Q: What does hybrid DFT (HSE06) give for a vacancy of Zn in wurtzite ZnO (space group P63mc) (charge 0, spin 1, about Cs symmetry, nucleus: Zn with 4 O at 1.94 to 2.00 Å, 2.0 Å from the atom with the most spin, mean of 2 alike, the lower in isotropic coupling's size of 2 such)?
A: The quadrupole coupling eQVzz/h of ⁶⁷Zn is 17.2 MHz, the field-gradient asymmetry η is 0.45, the net spin on the atom (in its Voronoi cell) is 0.004 electrons, the net s spin on the atom (in its PAW sphere) is -0.004 electrons, the net p spin on the atom (in its PAW sphere) is -0.006 electrons and the net d spin on the atom (in its PAW sphere) is 0.015 electrons.